DFT results

tetragonal Mg₄AuGe (space group P4/mmm, no. 123) by DFT (r2SCAN) => average volume per atom 21.7 Å3/atom
monoclinic Na₃Er₂BiTe₆ (space group C2/m, no. 12) by r2SCAN+rVV10 => average volume per atom 31.1 Å3/atom
rhombohedral Ba₂IrGa₂ (space group R3̄m, no. 166) by r2SCAN+rVV10 => average volume per atom 31.0 Å3/atom
orthorhombic SrCa₂Pd (space group Cmcm, no. 63) by DFT (r2SCAN) => average volume per atom 34.0 Å3/atom